First-principles data

ordered Ga0.75Al0.25P (space group No. 8); HSE06@PBE; calculated band gap: 2.14 eV
LaHfNO2 (space group No. 51); SevenNet-0 (machine-learned potential); formation energy: -2.79 eV per atom
Li7TaO6 (space group R3), +3% uniaxial strain along [0001]; DFT (LDA); mean electron effective mass: 2.14 electron masses
Ti-Co-Cu compound TiCoCu2 (space group No. 99), at 4.5 GPa; DFT-PBEsol; lattice constant a: 3.013 Å; lattice constant c: 5.206 Å; density: 8.219 g/cm³; mean distance to the nearest neighbour: 2.431 Å; shortest distance from Cu to its first shell of neighbours: 2.434 Å; longest distance from Cu to its first shell of neighbours: 3.013 Å
TiSi5C6 (space group P3m1), +0.5% uniaxial strain along [11-20]; PET-OMat-S (machine-learned potential); energy relative to the unstrained cell: 0.315 meV/atom; uniaxial stress, positive in tension: 1.872 GPa
ordered WS1.5Se0.5, two-dimensional crystal, uniaxial strain of +1% in the sheet plane, transverse to the shortest primitive vector, no Poisson relaxation; CHGNet 0.3.0+D3(BJ) (machine-learned potential); energy relative to the unstrained cell: 0.991 meV/atom; uniaxial stress, positive in tension: 1.010 N/m
BiSc2AlO6 (space group R3); DFT-r2SCAN; mean electron effective mass: 0.91 electron masses
KInBrI (space group No. 160), at 1.5 GPa; DFT-PBE; lattice constant a: 4.744 Å; lattice constant c: 23.38 Å; density: 3.943 g/cm³; mean distance to the nearest neighbour: 3.306 Å
InGaSeTe (space group No. 160), (0001) plane strained biaxially by +1.2%; PBE+D3(BJ); calculated band gap: 0.19 eV
Ta-Ir-Co compound TaIrCo2 (space group No. 123), at 10 GPa; DFT-PBEsol; volume: 12.3 Å³ per atom
strontium cobalt iron oxide (Sr3CoFe2O6) (space group No. 123); DFT (LDA); net magnetic moment: 0.56 μB per atom
half-Heusler ZrNiSn, +2% equibiaxial strain in (001), other strain components zero; DFT (LDA) (remark: without LO-TO splitting); highest zone-center phonon frequency: 217 cm⁻¹